At the DFT (r2SCAN) level, the (10-10) surface of SrNiO3 [P63mc] (9.3 Å film) shows a surface energy of 0.7 J/m2. According to DFT (r2SCAN), a neutral C vacancy in Sn2Ge3C [Cm] (30-atom cell) has an average outward relaxation of the first-neighbor shell around the defect of -0.080 Å and a maximum atomic displacement in the host lattice of 0.697 Å. At the MACE-MPA-0 (machine-learned potential) level, AgCsTeS3 [P2_1/c, monoclinic] shows a heat of formation of -0.4 eV/atom. At the SevenNet-l3i5 (machine-learned potential) level, V3Ta3SiGe2 [P-62m, hexagonal] shows an elastic stiffness constant C44 of 86.47 GPa, a highest Gamma-point phonon wavenumber of the calculated cell of 354.1 cm⁻¹, an energy of mixing ΔE_mix (reference states: TaVGe and TaVSi, both in space group P-62m) of -22.74 meV/atom, a Poisson's ratio (Hill) of 0.346, a longitudinal wave velocity of the polycrystalline aggregate of 4.878 km/s and an aggregate shear-wave velocity VS of 2.368 km/s. At the r2SCAN+D3(BJ)-ATM level, a 2D form of TaZr2Se5Te [Cm, monoclinic] (1-layer) (remark: doubtful) shows an E_vac − EF of 5.0 eV. At the HISS level, Nb_Ta in Ir3TaLa2Si4 [P-4m2, tetragonal] (substitution level 1/4) shows a near-Fermi-level density of states (DOS, window half-width ≈ 0.4 eV) of 0.440 states/eV per atom. At the MACE-MPA-0 (machine-learned potential) level, Cs2N3Br [P4/mbm] shows a mean atomic volume of 31 Å³/atom. According to DFT-PBEsol, Bi6Ga5In [C2/m, monoclinic] has a mean atomic volume of 26 Å³/atom.